Compound & Case & Theory & Remark & Arrhenius activation energy for desorption of the gaseous product at 250 °C [eV] & Base-10 logarithm of the product desorption rate constant in s⁻¹ at 250 °C \\
\hline
amorphous SiO2 with 4.1 OH per nm² & reaction O-H* + Hf(NMe2)4 → O-Hf(NMe2)3* + HNMe2 (Hf(NMe2)4 = tetrakis(dimethylamido)hafnium) at a full inhibitor layer of 1,3-diisopropylimidazol-2-ylidene (bound by IiPr + H* → C9H17N2*; 0.7 per nm²), 1.45 nm² cell, gas at 10 Pa & transition-state theory on HSE06-D3(BJ)//r2SCAN+rVV10 & not checked against measurements; one patch of a glass that a learned potential made; the slab has a lower form; with estimated vibrations & 0.40 & 13.0 \\